DFT results

When V5TaO12 (space group C2/m) is calculated with PET-OMat-S (machine-learned potential), the frequency of the lowest Γ-point optical mode (negative values denote imaginary frequencies) is 41.15 cm-1.